Calculated properties

[PBEsol on rescaled r2SCAN geometries] cubic BN in F-43m, cleavage along the (111) plane, cleavage between adjacent B and N planes spaced 1.56 Å apart (remark: not checked against measurements; the slab has begun to turn into another phase; may depend on the slab's thickness): unrelaxed cleavage energy (total for both faces) = 13.53 J/m²
[r2SCAN+rVV10 on r2SCAN geometries] cubic TaC in Fm-3m, cleavage along the (111) plane, cleavage between adjacent C and Ta planes spaced 1.29 Å apart (remark: not checked against measurements; r2SCAN probably overstates the clean faces' magnetism): unrelaxed cleavage energy (total for both faces) = 10.82 J/m², peak cohesive stress in unrelaxed cleavage, approximated by the stress at r2SCAN's peak-stress opening = 72.0 GPa
[DFT-r2SCAN] tetragonal ZrO2 in P42/nmc, cleavage along the (100) plane, tetragonal structure, cut between atomic planes 1.80 Å apart, mixed Zr–O termination on both sides (remark: not checked against measurements): unrelaxed cleavage energy (total for both faces) = 4.62 J/m², maximum traction under rigid separation = 33.3 GPa, opening δ at σ_max = 0.49 Å, rigid separation energy per cut bond = 1.36 eV